{"compound": "CuDySn2", "space_group": "P4/nmm", "method": "r²SCAN", "remark": "4f moments left out", "total magnetic moment per atom [Bohr magnetons per atom]": 0.00}
{"compound": "Cr3MoO6", "space_group": "R3", "method": "r²SCAN+U", "total magnetic moment per atom [Bohr magnetons per atom]": 0.00}
{"compound": "Cu6MnSe8Ta", "space_group": "F-43m", "method": "HSE", "total magnetic moment per atom [Bohr magnetons per atom]": 0.00}
{"compound": "AsP3Sn2Zn2", "space_group": "C2", "method": "HSE", "total magnetic moment per atom [Bohr magnetons per atom]": 0.00}
{"compound": "Sr2BeO3", "space_group": "C2/c", "method": "r²SCAN", "total magnetic moment per atom [Bohr magnetons per atom]": 0.00}
{"compound": "AlNi4Si3", "space_group": "R3", "method": "GGA-PBEsol", "total magnetic moment per atom [Bohr magnetons per atom]": 0.00}
{"compound": "AgIn2Sm", "space_group": "P4/mbm", "method": "r²SCAN", "remark": "4f moments left out", "total magnetic moment per atom [Bohr magnetons per atom]": 0.00}
{"compound": "KSrP", "space_group": "Pnma", "method": "r²SCAN", "total magnetic moment per atom [Bohr magnetons per atom]": 0.00}
{"compound": "MoN6Zr3", "space_group": "Cmc21", "method": "r²SCAN", "total magnetic moment per atom [Bohr magnetons per atom]": 0.00}
{"compound": "Bi3S6Y", "space_group": "R-3", "method": "r²SCAN+rVV10", "total magnetic moment per atom [Bohr magnetons per atom]": 0.00}
{"compound": "As2SbSe6", "space_group": "C2/c", "method": "r²SCAN+rVV10", "total magnetic moment per atom [Bohr magnetons per atom]": 0.00}
{"compound": "ScB3O6", "space_group": "C2", "method": "r²SCANh", "total magnetic moment per atom [Bohr magnetons per atom]": 0.00}